Simulation summary

interstitial H near the SiO2/Si(110) interface, 0.1 Å into the Si from interface 2, bonded to 2 Si at charge +1, bonded to 1 Si at charge -1 / r2SCAN (remark: one site in one model; its depth differs with its charge; the same calculation in HSE06 missed its lab check) / defect level (+1/-1) above EV of silicon: 0.49 eV
an O vacancy near the interface of La-doped HfO2/SiO2 on Si(001), 0.2 Å into the amorphous HfO2 from interface 2, the first interface of SiO2 with HfO2 / HSE06 (remark: one site in one model; one charge is only metastable; includes a wider rearrangement of the stack; a lower structure may be missing; this method missed its lab check) / defect level (+2/+1) above EV of silicon: 2.37 eV / defect level (+2/0) above EV of silicon: 1.54 eV
oxygen vacancy near the interface of silicon (001) with HfO2, 3.2 Å into the amorphous HfO2 from interface 2, the lower (001) face of Si against HfO2, at a site bonded to 3 Hf / HSE06 (remark: one site in one model; not converged with the cell's size; a lower structure may be missing; this method missed its lab check) / defect level (+2/+1) above EV of silicon: 0.31 eV / separation of the Si conduction-band bottom from the +2/+1 charge-state transition level, E_CBM − ε: 0.82 eV / Fermi level above the amorphous HfO2 VBM at which charge states +2 and +1 have equal formation energy: 3.07 eV / depth of the (+2/+1) defect level below the conduction band edge of amorphous HfO2: 2.48 eV
nitrogen vacancy near the interface of silicon (111) with Si3N4, 5.1 Å into the amorphous Si3N4 from interface 2, at a site bonded to 3 Si / HSE06 (remark: one site in one model; one charge is only metastable; not converged with the cell's size; this method missed its lab check) / defect level (+1/0) above EV of silicon: 1.84 eV / separation of the Si conduction-band bottom from the +1/0 charge-state transition level, E_CBM − ε: -0.72 eV / Fermi level above the amorphous Si3N4 VBM at which charge states +1 and 0 have equal formation energy: 3.18 eV / depth of the (+1/0) defect level below the conduction band edge of amorphous Si3N4: 1.26 eV / defect level (+1/-1) above EV of silicon: 1.20 eV / separation of the Si conduction-band bottom from the +1/-1 charge-state transition level, E_CBM − ε: -0.08 eV